formula, space group, system, functional, remark, result
HfZrO4 (HZO), Pc, "complex formed by a missing oxygen atom and silicon at the hafnium position, 2Hf+1Zr-coordinated O site (mean 2.11 Å), net spin polarization 0 μB in the +2 charge state and 1 μB in the +1 charge state", r²SCAN, one charge is never the lowest (negative U); the host also self-traps holes; such values missed their lab check, photoluminescence linewidth at 0 K for recombination of a valence-band hole with the defect in charge state +1 0.50 eV
4H-SiC, P63mc, "Ga on Si's site next to vanadium (V, which isn't a vacancy) on Si's site, on the hexagonal site of Si and the quasi-cubic site of Si, net spin 0 μB at charge 0 and 1 μB at charge -1", DD-r2SCAN, such values missed their lab check, FWHM at 0 K of the luminescence from electron capture by a centre of charge 0 0.42 eV; photoluminescence linewidth at 0 K for recombination of a valence-band hole with the defect in charge state -1 0.41 eV
C, Fd-3m, "S on C's site next to a vacancy of C, net spin 1 μB at charge -1 and 0 μB at charge -2", DD-r2SCAN, such values missed their lab check, FWHM at 0 K of the luminescence from electron capture by a centre of charge -1 0.30 eV; photoluminescence linewidth at 0 K for recombination of a valence-band hole with the defect in charge state -2 0.30 eV
corundum (aluminum oxide), -, "gold at the aluminum position, net spin moment: 1 μB for charge -1, 0 μB for charge -2", HISS, such values missed their lab check, FWHM at 0 K of the luminescence from electron capture by a centre of charge -1 0.62 eV; photoluminescence linewidth at 0 K for recombination of a valence-band hole with the defect in charge state -2 0.55 eV
monoclinic zirconium dioxide, -, "lead at the zirconium position, net spin moment: 1 μB for charge -1, 0 μB for charge -2", HSE06, one charge is never the lowest (negative U); the host also self-traps holes; such values missed their lab check, photoluminescence linewidth at 0 K for recombination of a valence-band hole with the defect in charge state -2 0.54 eV
diamond cubic silicon, Fd-3m, "complex formed by interstitial copper and germanium on a lattice site, net spin moment: 0 μB for charge +1, 1 μB for charge 0", HSE06, depends on the cell's size; such values missed their lab check, FWHM at 0 K of the luminescence from electron capture by a centre of charge +1 0.04 eV; photoluminescence linewidth at 0 K for recombination of a valence-band hole with the defect in charge state 0 0.04 eV
m-hafnia, -, "complex formed by interstitial hydrogen and tin at the hafnium position, net spin moment: 0 μB for charge +1, 1 μB for charge 0", HSE06, one charge is never the lowest (negative U); the host also self-traps holes; such values missed their lab check, photoluminescence linewidth at 0 K for recombination of a valence-band hole with the defect in charge state 0 0.62 eV
β-silicon nitride, -, "complex formed by interstitial hydrogen and a missing nitrogen atom, N site, CN = 3 (Si), d_avg = 1.73 Å, M = 1 μB (q = +1), 0 μB (q = 0), metastable at q = +1", DD-r2SCAN, one charge is never the lowest (negative U); such values missed their lab check, FWHM at 0 K of the luminescence from electron capture by a centre of charge +1 0.68 eV